| formula | space group | functional | result |
|---|---|---|---|
| LaCu2Al | P6_3/mmc, No. 194 | DFT (r2SCAN) | interband ε2 (0.5 eV) 74; interband ε2 (0.75 eV) 46; interband ε2 (1 eV) 33; interband ε2 (1.25 eV) 27; interband ε2 (1.5 eV) 24; interband ε2 (2 eV) 12 |
| Hf2TaPt9 | P4/mmm, No. 123 | DFT (r2SCAN) | unscreened plasma energy of free electrons 2.53 eV; least unscreened plasma energy over polarisations 2.02 eV; lowest plasmon 13.59 eV; sunlight absorbed by an opaque piece 47 %; daylight through a 10 nm film 15 %; width of hyperbolic range 0.00 eV |
| CaPt2O6 | P-31m, No. 162 | DFT (r2SCAN) | mean Bader basin volume (Ca) 12.2 Å³; mean Bader basin volume (Pt) 12.0 Å³; mean Bader basin volume (O) 13.3 Å³ |
| Zn4InSn | F-43m | DFT (r2SCAN) | nearest neighbours (Zn–Zn) 2.68 Å; nearest neighbours (Zn–In) 3.16 Å; nearest neighbours (Zn–Sn) 3.16 Å |
| CrRu6Ir2 | C2/m, No. 12 | DFT (r2SCAN) | states at the Fermi level 0.87 per eV per atom |
| K2ZrTiO5 | Cmc2_1, No. 36 | DFT (r2SCAN) | distance to the next valence band 0.00 eV |
| YPd2In2 | P4/nmm, No. 129 | DFT (r2SCAN) | electrons per atom (filled shells, Y 4d) 1.8; band centre from the Fermi level (filled shells, Y 4d) -2.24 eV; electrons per atom (filled shells, Pd 4d) 9.3; band centre from the Fermi level (filled shells, Pd 4d) -3.21 eV; electrons per atom (filled shells, In 5s) 1.1; band centre from the Fermi level (filled shells, In 5s) -6.02 eV |
| Te2S3Cl | P-1, No. 2 | r2SCAN+rVV10 | volume 27.2 Å³/atom |
| Sn5As4S | I4/mmm, No. 139 | DFT (r2SCAN) | absorption of a small sphere in water (400 to 700 nm) 8.8 μm²/μm³; absorption of a small sphere in water (700 to 1350 nm) 4.6 μm²/μm³ |
| Rb3AlAs2 | Ibam | r2SCAN+rVV10 | band centre from the valence band top (filled shells, As 4p) -1.44 eV |
| NpHCl5 | C2/c, No. 15 | r2SCAN+rVV10 | magnetisation 0.19 T |
| Rb2PdVS4 | Fddd, No. 70 | r2SCAN+rVV10 | nearest neighbours (V–S) 2.18 Å; nearest neighbours (Pd–S) 2.37 Å; nearest neighbours (Rb–S) 3.35 Å |